Simulation summary

When a neutral Au-on-K antisite defect in potassium tetrafluoroaurate in #140 (vs. pure elements, 24 atoms/cell) is calculated with PBE+D3(BJ), the ΔEf is 6.28 eV.

When the (110) surface of zinc-blende GaN in F-43m (6.4 Å film) is calculated with HSE06@PBE, the computed bandgap is 2.80 eV. Measurements on bulk GaN (zincblende, F-43m) find a band gap of 3.3 eV (0 K).

When a (0001) slab of indium in #194 (film thickness 8.1 Å) is calculated with GGA-PBEsol, the DOS near EF (about ±0.2 eV) is 0.509 states/eV per atom.

We ran GGA-PBE on LuCoMnSi2 in I-4m2 and found that its DOS near EF (about ±0.2 eV) is 0.962 states/eV per atom, its spin polarization ratio near the Fermi energy is -57.50 %, its G_VRH is 59.85 GPa, its E_Hill is 157.0 GPa, its second-order elastic constant C11 is 200.6 GPa and its second-order elastic constant C12 is 108.2 GPa.

We ran GGA-PBEsol on a (110) slab of zinc-blende cadmium selenide (film thickness 6.6 Å) (remark: doubtful: it includes the strain energy of another functional's geometry) and found that its surface energy is 0.37 J m⁻².

We ran GGA-PBE on LaScBiAlO6 in #146 and found that its electron band mass is 1.15 m0.

When a (10-10) slab of KAgBr2 in #164 (film thickness 11.0 Å) is calculated with HSE06@PBE, the E_vac − E_CBM is 2.99 eV.

When Cd replacing In in InGa3Se4 in #156 (substitution level 1/4) is calculated with PBE+D3(BJ), the cell length a is 3.836 Å, the c is 15.96 Å, the mean distance between the dopant and its 4 nearest neighbours is 2.615 Å and the relative change in mean atomic volume is -1.153 %.

When a (11-20) slab of KYS2 in #166 (film thickness 6.1 Å) is calculated with GGA-PBE, the average nearest-neighbor distance is 2.783 Å, the film thickness measured between the outermost atomic centers is 4.526 Å and the smallest interatomic separation is 2.593 Å.

We ran LDA+SOC on a 2D sheet of InGaSe2 in #186 (1L) (remark: doubtful) and found that its valence band maximum below the vacuum level is 6.14 eV.

When C15 CaAl2 in Fd-3m is calculated with GGA-PBE, the DOS near EF (about ±0.4 eV) is 0.516 states/eV per atom.

We ran r2SCAN+rVV10 on neutral interstitial Te in WTaSe3Te in #156 (periodic cell with 24 atoms) and found that its DOS near EF (about ±0.4 eV) is 0.265 states/eV per atom.